Simulation summary

Calculations on a recoiling S atom in WS2 (2H polytype, 3-fold W-coordinated, 150-atom supercell at 0 K, r2SCAN+rVV10 lattice constants, recoil along [-1 0.04 0.96 0.42], 4° from the nearest bond direction, impact parameter 0.2 Å to the W atom 2.4 Å ahead, single trajectory at a 17.2 eV recoil) with HSE06 on r²SCAN geometries (remark: not checked against measurements) yield an excess energy of the relaxed damaged cell over the undamaged cell of 6.65 eV.
Calculations on a recoiling Al atom in AlF3 (α-AlF3 structure, bonded to 6 F, 176-atom supercell at 0 K, recoil about 3° from [0001] and 52° from the nearest bond direction, passing 1.4 Å from the F atom 1.1 Å ahead) with r²SCAN molecular dynamics (remark: not checked against measurements) yield an E_stored (relaxed defects, E_PKA = 9.09 eV) of 5.38 eV, an E_stored (relaxed defects, E_PKA = 9.95 eV) of 5.38 eV and an E_stored (relaxed defects, E_PKA = 11.9 eV) of 5.37 eV.